Simulation summary

1. a-InGaZnO4 cooled at a rate of 3 × 10¹² K/s, Ga atom (bonded to 4 O; 2.03 Å from the defect) at an O vacancy holding one H (charge +1; as H on metal; the missing O was bonded to 1 In and 2 Ga; nearest metals Ga at 1.5 Å, Ga at 2.0 Å, In at 2.5 Å, In at 3.2 Å and Ga at 3.6 Å): HSE06 on r2SCAN geometries (remark: such values missed their lab check; a learned potential made the glass; includes a lasting rearrangement of the glass) ⁷¹Ga quadrupole coupling C_Q (eQV_zz/h) 18.2 MHz